Simulation summary

Formula, System, Theory, Remark, Result
InGaZnO4 (R3m) with Ta on 11.1% of the Zn sites (1.4×10²¹ cm⁻³), "crystal with Ga and Zn in separate layers, periodic array of neutral dopants, at the undoped r2SCAN lattice, site symmetry m, no spin-orbit coupling", DFT-r2SCAN, "the same calculation in HSE06 missed its lab check; another form is close in energy, and other methods may prefer it", Fermi level position above the VBM 3.695 eV; doping-induced increase in optical bandgap 1.951 eV; electron Drude effective mass 0.636 m_0; unscreened Drude plasma energy 2.43 eV
BAs (F-43m) with S on 1.56% of the As sites (5.7×10²⁰ cm⁻³), "periodic array of neutral dopants, at the undoped r2SCAN lattice, no spin-orbit coupling", LAK on r²SCAN geometries, the same calculation in HSE06 missed its lab check, Fermi level position above the VBM 1.850 eV; electron Drude effective mass 0.360 m_0; unscreened Drude plasma energy 1.48 eV